MACE-MPA-0 (machine-learned potential) predicts that AlMoMnW (F-43m, #216) has a formation enthalpy of -0.07 eV per atom.
MACE-MPA-0 (machine-learned potential) gives InAg4Y3S8 (C2/m, #12) a formation enthalpy of -1.06 eV per atom.
r2SCAN meta-GGA gives Ni4Fe (I4/m, #87) a formation enthalpy of -0.06 eV per atom.
r²SCAN+D3(BJ) predicts that Hg3Zn3Se4Te2 (Cm) has a formation enthalpy of -0.43 eV per atom.
PET-OMat-S (machine-learned potential) gives Al4CoAs4Se (R3m, #160) a formation enthalpy of -0.37 eV per atom.
N12 gives AgCu (P4/mmm) a formation enthalpy of 0.08 eV per atom.
MS2 predicts that Cu4RhCa (F-43m, #216) (remark: doubtful: it includes the strain energy of another functional's geometry) has a formation enthalpy of -0.03 eV per atom.
DFT (PBEsol) predicts that Ga2AgLiSe3Te (P1, #1) has a formation enthalpy of -0.58 eV per atom.
RPA@r²SCAN gives PdRuAs (F-43m, #216) a formation enthalpy of -0.20 eV per atom.
DFT-LDA predicts that SnGe (C2/m, #12) has a formation enthalpy of 0.10 eV per atom.
HSE06 hybrid DFT predicts that Au3RhTi4 (I4/mmm, #139) has a formation enthalpy of -0.41 eV per atom.
MACE-MPA-0 (machine-learned potential) gives Pt3Mn6W2Mo (C2/m, #12) a formation enthalpy of -0.18 eV per atom.